First-principles data

[r²SCAN+rVV10] Co3PdSe8 in C2/m: unscreened plasma frequency = 3.84 eV, Fermi-surface rms average of vF = 4.44 ×10⁵ m/s, resistivity–mean free path product (ρλ) = 16.2 ×10⁻¹⁶ Ω m², smallest principal plasma frequency = 2.96 eV, maximum plasma energy ħω_p = 4.30 eV, resistivity scaling figure of merit ρλ for the best axis = 13.1 ×10⁻¹⁶ Ω m²